Calculated properties

| formula | symmetry | case | theory | remark | result |
|---|---|---|---|---|---|
| moissanite-6H (SiC) | - | neutral Cu interstitial defect, 48-atom simulation cell | PBE | - | greatest distance moved by any host atom 0.116 Å |
| monoclinic Pb₂Sn₄S₃Se₃ | Pm | neutral Se vacancy defect (site 3 of 3), 24-atom supercell, elemental reference states | AM05 | doubtful: it includes the strain energy of another functional's geometry | defect formation energy 2.23 eV |
| beta-PtI₂(001) surface | - | 6.8 Å slab | HSE06@PBE | - | calculated Eg (direct) 1.006 eV |
| D023 ZrAl3 | I4/mmm | Ga substituting for Al (site 2 of 3), 16.7% Ga | r2SCAN | - | electronic DOS in a window of about ±0.4 eV centered on the Fermi energy 0.248 states/eV per atom |
| zincblende SnC(110) surface | F4̄3m | 3.6 Å film with H-terminated surfaces | PBEsol | - | ionization potential 4.99 eV |
| InSbSe3 | - | sheet | PBEsol | doubtful | ionization potential 5.30 eV |
| monoclinic In₃Al₂PAs₄ | Cm | - | PBE | - | softest optical mode frequency at q = 0 (negative if unstable) 49.85 cm⁻¹ |
| InWO3 | Pm-3m | - | PET-MAD-S 1.6 (machine-learned potential) | - | modulus of rigidity (Hill average) 97.84 GPa; Young's modulus (Voigt–Reuss–Hill average) 256.1 GPa; frequency of the highest optical mode at Γ in the computed cell 712.1 cm⁻¹; Poisson's ratio from the Hill-averaged bulk and shear moduli 0.309; polycrystalline longitudinal elastic wave velocity vl 6.205 km s⁻¹; transverse sound velocity vt of the polycrystalline aggregate 3.264 km s⁻¹ |